Calculated properties

Rh2Ag in P-3m1, (01-14) surface | r²SCAN | work function: 4.47 eV
BPt8Si2 in C2/m, monoclinic, (1 1 -3) surface | r²SCAN | work function: 5.09 eV
Sm-type Li, (0001) surface | r²SCAN | work function: 3.25 eV; vs expt.: Li (bcc, Im-3m): work function = 2.93 eV (298 K)
Hf3N2Ta in Cmcm, orthorhombic, (2 0 1) surface | r²SCAN | work function: 3.36 eV
Fe5Pt in Cmmm, orthorhombic, (1 3 1) surface | r²SCAN | work function: 4.83 eV
MgHf2N3 in Immm, (130) surface | r²SCAN | work function: 1.92 eV
SrPd4P2 in P42/mnm, (100) surface | r²SCAN | work function: 2.77 eV
Hf2Sn in Pnma, (210) surface | r2SCAN+rVV10 | work function: 4.31 eV
As2NbNi in Pnma, orthorhombic, (1 0 3) surface, no spin | r²SCAN | work function: 4.83 eV
OSc4Zr in R-3m, rhombohedral, (01-15) surface | r²SCAN | work function: 3.36 eV
Co6FeMn in P4/mmm, tetragonal, (1 1 2) surface | r²SCAN | work function: 4.83 eV
Mn3S6Tl2 in C2/m, monoclinic, (1 3 0) surface | r²SCAN | work function: 4.64 eV
Al2Pt5Y in I4/mmm, tetragonal, (1 1 6) surface | r²SCAN | work function: 4.46 eV
MnOs3 in P63/mmc, hexagonal, (10-13) surface | r²SCAN | work function: 4.77 eV
Al2CuRh3 in P-3m1, trigonal, (10-13) surface | r²SCAN | work function: 4.74 eV
Al3La4O10 in I4/mmm, tetragonal, (0 0 1) surface | r2SCAN+rVV10 | work function: 2.93 eV
NiPdTe in Pnma, orthorhombic, (2 1 0) surface, no spin | r²SCAN | work function: 4.59 eV
Al4CaCu in Cmcm, orthorhombic, (0 4 1) surface | r2SCAN+rVV10 | work function: 3.94 eV
Cr3SiTa2 in P63/mmc, hexagonal, (10-10) surface, no spin | r²SCAN | work function: 4.51 eV
Rh5TaTi6 in P4/mmm, tetragonal, (1 1 2) surface | r²SCAN | work function: 3.97 eV
Cd4Er in Imma, orthorhombic, (1 0 5) surface | r²SCAN | work function: 3.88 eV
V5C2 in C2/m, (13-1) surface | r²SCAN | work function: 3.70 eV
L12 In3Y, (2 1 1) surface | r²SCAN | work function: 3.80 eV
BFeW in Pnma, orthorhombic, (1 1 2) surface | r²SCAN | work function: 4.72 eV
Ag7Al3 in C2/m, monoclinic, (3 1 0) surface | r²SCAN | work function: 4.52 eV
Ba4OZn in Cmcm, orthorhombic, (0 1 0) surface | r²SCAN | work function: 2.38 eV
AgAl2Pr in R-3m, rhombohedral, (11-20) surface | r²SCAN | work function: 4.06 eV
WMo in Cmmm, (112) surface | r²SCAN | work function: 4.35 eV
Al5Mn4Ru in P4/m, tetragonal, (1 1 0) surface | r²SCAN | work function: 4.10 eV
AuTa2 in Fmmm, orthorhombic, (1 1 3) surface | r²SCAN | work function: 4.66 eV
Ta2Ga in I4/mcm, (332) surface | r²SCAN | work function: 4.40 eV
BeNi4Zn3 in P4/mmm, tetragonal, (1 1 0) surface, no spin | r²SCAN | work function: 4.62 eV